First-principles data

Al on La's site next to interstitial H in hexagonal La2O3 in P-3m1 (charge 0, spin 1/2, about C1 symmetry, nucleus: La with 7 O at 2.33 to 2.75 Å, 3.86 Å from the atom with the most spin) was studied in DFT-HSE06 (remark: this charge is never the stable one; the cell is far too small for this state; the isotropic part lacks core polarization), where its isotropic hyperfine constant a_iso of ¹³⁹La equals 23.2 MHz and its ¹³⁹La dipolar hyperfine term A_dip (A∥ = A_iso + 2A_dip) equals -0.36 MHz.